{"formula": "CoSb2Sn", "sg": "R3m, no. 160", "xc": "DFT-LDA", "formation energy [eV per atom]": 0.34}
{"formula": "CuF4Fe", "sg": "Cmmm, no. 65", "xc": "DFT (PBEsol)", "formation energy [eV per atom]": -1.77}
{"formula": "beta-quartz germanium dioxide", "xc": "DFT-LDA", "remark": "doubtful: it includes the strain energy of another functional's geometry", "formation energy [eV per atom]": -1.75, "measured": "GeO2 (quartz form, P3121): formation enthalpy = -540.1 kJ/mol (298 K)"}
{"formula": "Cr4Fe5Ge4La", "sg": "I4/mcm, no. 140", "xc": "DFT (PBE)", "formation energy [eV per atom]": -0.11}
{"formula": "CoCsF5K2", "sg": "P4/mbm, no. 127", "xc": "PBE+U", "formation energy [eV per atom]": -2.72}
{"formula": "BLiO4Si", "sg": "I-4, no. 82", "xc": "DFT-LDA", "remark": "doubtful: it includes the strain energy of another functional's geometry", "formation energy [eV per atom]": -2.93}
{"formula": "GaY5N6", "sg": "Cm", "xc": "PET-MAD-S 1.6 (machine-learned potential)", "formation energy [eV per atom]": -1.59}
{"formula": "BaSrZrPbO6", "sg": "F-43m", "xc": "LAK", "formation energy [eV per atom]": -2.80}
{"formula": "half-Heusler BiNiY", "sg": "F-43m, no. 216", "xc": "SevenNet-0 (machine-learned potential)", "formation energy [eV per atom]": -0.70}
{"formula": "Er3GaNiS7", "sg": "P6_3, no. 173", "xc": "DFT (PBE)", "formation energy [eV per atom]": -1.75}
{"formula": "YH2F", "sg": "P4/mmm", "xc": "DFT (PBEsol)", "formation energy [eV per atom]": -1.50}
{"formula": "LaO6SbTi2", "sg": "Cm, no. 8", "xc": "WC", "remark": "doubtful: it includes the strain energy of another functional's geometry", "formation energy [eV per atom]": -2.67}
{"formula": "FeO6Pb2Ta", "sg": "C2/m, no. 12", "xc": "r2SCAN meta-GGA", "formation energy [eV per atom]": -2.04}
{"formula": "Nb2O8SiZr", "sg": "Pmm2, no. 25", "xc": "DFT (PBE)", "remark": "doubtful: it includes the strain energy of another functional's geometry", "formation energy [eV per atom]": -2.46}
{"formula": "KLaO6Ti2", "sg": "Amm2, no. 38", "xc": "DFT (PBE)", "formation energy [eV per atom]": -3.07}
{"formula": "MoS4Ta", "sg": "P-6m2, no. 187", "xc": "revPBE", "remark": "doubtful: it includes the strain energy of another functional's geometry", "formation energy [eV per atom]": -0.84}